RPBE gives a single Ir adatom at a close-packed step of Ta(110) an adatom energy at the step bottom relative to the terrace of -0.488 eV. ωB97M-V//PBE0-D3(BJ) predicts that the gas-phase reaction AlMe2(OiPr) + NH3 → AlMe2(NH2) + iPrOH (remark: not checked against measurements) has a ΔH_298K for the reaction of 43.4 kJ/mol, a reaction free energy at 298 K and 1 bar of 39 kJ/mol, a reaction free energy at 500 K and 1 bar of 33 kJ/mol and a reaction free energy at 700 K and 1 bar of 26 kJ/mol. ωB97X-D3(BJ) gives gaseous Al(acac)3 (name: tris(acetylacetonato)aluminium) a r(Al-O) (center to ligand) of 1.886 Å, a θ_min(O–Al–O) of 89 deg and a maximum O–Al–O valence angle of 180 deg. ωB97M-V/C-PCM//B3LYP-D4 predicts that B–O bond scission via acidic hydrolysis with H3O⁺(aq) in the BF2–OSi(OH)3 cluster model of borosilicate glass (3 additional explicit water molecules, 1 M etchant, associative pathway, not the lowest path found) (remark: this method missed its lab check; probably too high, as the hydronium must stay beside the bond) has an overall free-energy barrier ΔG‡ (25 °C, largest climb from the reactants or any earlier minimum) of 60.0 kJ/mol. r2SCAN+rVV10 gives the reaction S-S + HF → S-F + H-S of one molecule with one S-S bond in amorphous GeS2 (at one 2.02 Å bond picked for a low product and as typical, with the attacked S bonded to 1 S and 1 Ge, and the leaving S to 1 S and 1 Ge at an angle of 105° to the bond) (remark: not checked against measurements; a learned potential made the glass) a ΔE(free molecule + empty glass → pre-reaction complex) of -0.37 eV. r2SCAN-D4//ωB97X-D3(BJ) gives the gas-phase dissociative electron attachment e⁻ + MgH(tBu) → Mg(tBu) + H⁻ (remark: not checked against measurements) an Eth (thermochemical, 0 K) of 2.03 eV. r2SCAN+rVV10 gives ClF3 on O-precovered Ir(111) (quarter monolayer, fcc hollows, 2×2 periodicity) (molecularly adsorbed at 0.98 per nm²) (remark: not checked against measurements; partly dissociated, with a bond stretched by over 18%; at best metastable, as a reacted form is lower in r2SCAN+rVV10) an adsorption energy E_ads (negative = exothermic) of -0.95 eV. r2SCAN on HSE06 geometries gives a pair made of the H interstitial and a Cl substitutional on O in α-Al2O3 (R-3c) (charge +1, spin 1/2, about C1 symmetry, nucleus: O with 4 Al at 1.84 to 1.98 Å and 1 H at 2.01 Å, 2.01 Å from the atom with the most spin) (remark: this charge is never the stable one) a quadrupolar coupling constant χ of oxygen-17 of 2.00 MHz and a spin density integrated over the atom's Voronoi cell of 0.051 electrons.